At the r²SCAN+rVV10 level, orthorhombic HgBe<sub>2</sub>Te<sub>3</sub> (#31) shows an energy above competing phases of 35 meV/atom.
According to r²SCANh, Hf15Ti7IrNbO48 (Cmm2) has a formation energy of -3.49 eV/atom.
According to DFT (r2SCAN), Ba5Sc2Hf2O11F2 (I4/mmm) has a magnetic moment of 0.00 μB/atom.
According to DFT (r2SCAN), orthorhombic Ba<sub>3</sub>Ag(PF<sub>6</sub>)<sub>8</sub> (#42) (remark: the magnetic order is undecided) has a magnetic moment of 0.02 μB/atom.